r²SCAN+U+rVV10 gives Mn2SiO3(OH)2·H2O in Pca21 a total magnetic moment per atom of 0.00 Bohr magnetons per atom.
r²SCAN+rVV10 predicts that the sodium cerium copper chloride Na2CeCuCl8 in #2 has a total magnetic moment per atom of 0.00 Bohr magnetons per atom.
r2SCAN meta-GGA predicts that the silver bismuth fluoride Ag3BiF7 in #8 has a total magnetic moment per atom of 0.00 Bohr magnetons per atom.
r²SCAN+U predicts that the potassium silver plutonium oxide K3AgPu2O9 in #164 has a total magnetic moment per atom of 0.00 Bohr magnetons per atom.
r²SCAN+U predicts that the magnesium cobalt oxide Mg2Co3O8 in #186 has a total magnetic moment per atom of 0.23 Bohr magnetons per atom.
r2SCAN meta-GGA gives Ba2Sr6RhPt intermetallic in #225 a total magnetic moment per atom of 0.16 Bohr magnetons per atom.
r²SCAN+U gives Ba2YCoO5 in P21 a total magnetic moment per atom of 0.00 Bohr magnetons per atom.
r2SCAN meta-GGA predicts that La2MgCo2 in Cmmm has a total magnetic moment per atom of 0.00 Bohr magnetons per atom.